Computed values

1. YPdTl in P31m, neutral yttrium on the palladium site (YPd) (next to 3 Tl and 6 Y), 27-atom host supercell, chemical potentials taken from the elemental phases: TM (remark: doubtful: it includes the strain energy of another functional's geometry) ΔEf 2.77 eV
2. In5AlN5As in P1, neutral indium vacancy (VIn) (site 1 of 5), 24-atom host supercell, chemical potentials taken from the elemental phases: MACE-MPA-0 (machine-learned potential) ΔEf 1.20 eV
3. InAl2B2As5 in P1, neutral B-on-Al antisite (site 1 of 2), 30-atom cell, from the pure elements: DFT-HSE06 (remark: doubtful: it includes the strain energy of another functional's geometry) ΔEf 1.81 eV
4. TaNb5As2P4 in P1, neutral tantalum vacancy (VTa), 48-atom host supercell, chemical potentials taken from the elemental phases: DFT-PBEsol ΔEf 4.69 eV
5. Sc5S7 in C2/m, neutral scandium vacancy (VSc) (site 1 of 3), 36-atom host supercell, Sc-rich regime: DFT-HSE06 (remark: doubtful: it includes the strain energy of another functional's geometry) ΔEf 3.59 eV
6. ScIr2NiB in P4/mmm, neutral boron vacancy (VB), 30-atom host supercell, chemical potentials taken from the elemental phases: DFT-r2SCAN ΔEf 0.55 eV
7. La2Zn2Al3 in P21/m, neutral aluminum vacancy (VAl) (9-fold site), 28-atom host supercell, chemical potentials taken from the elemental phases: DFT (LDA) (remark: doubtful: it includes the strain energy of another functional's geometry) ΔEf 1.65 eV
8. Y8S7 in I4/mmm, neutral yttrium vacancy (VY) (site 1 of 3), 30-atom host supercell, S-rich regime: DFT-HSE06 (remark: doubtful: it includes the strain energy of another functional's geometry) ΔEf -2.74 eV
9. PdCuSn4 in Fmmm, neutral copper on the tin site (CuSn), 24-atom host supercell, chemical potentials taken from the elemental phases: DFT-r2SCAN (remark: doubtful) ΔEf 0.18 eV
10. TiHf2NbO8 in Cmmm, neutral oxygen vacancy (VO) (next to 2 Hf and 1 Nb), 24-atom host supercell, chemical potentials taken from the elemental phases: SevenNet-l3i5+D3(BJ) (machine-learned potential) ΔEf 6.42 eV
11. BaOsTeO6 in P312, neutral neon at an interstitial site (Ne_i), 27-atom host supercell, chemical potentials taken from the elemental phases: DFT-HSE06 (remark: doubtful: it includes the strain energy of another functional's geometry) ΔEf 0.95 eV
12. GaAl2As3 in Pm, neutral arsenic vacancy (VAs) (site 1 of 6), 24-atom host supercell, chemical potentials taken from the elemental phases: DFT-HSE06 (remark: doubtful: it includes the strain energy of another functional's geometry) ΔEf 3.86 eV
13. Al3NP2 in P63mc, neutral Al-on-P antisite (site 2 of 2), 48-atom cell, from the pure elements: DFT-r2SCAN (remark: doubtful) ΔEf 4.00 eV
14. YZnIn6 in P4/mmm, neutral yttrium vacancy (VY), 32-atom host supercell, chemical potentials taken from the elemental phases: DFT-HSE06 (remark: doubtful: it includes the strain energy of another functional's geometry) ΔEf 2.14 eV
15. Hf3NbMo2N6 in R3, neutral hafnium vacancy (VHf) (site 1 of 3), 48-atom host supercell, chemical potentials taken from the elemental phases: PET-MAD-S 1.6 (machine-learned potential) ΔEf 3.15 eV
16. In5GaP4As2 in P-4m2, neutral indium vacancy (VIn) (next to 4 As), 24-atom host supercell, chemical potentials taken from the elemental phases: PET-MAD-S 1.6 (machine-learned potential) ΔEf 3.74 eV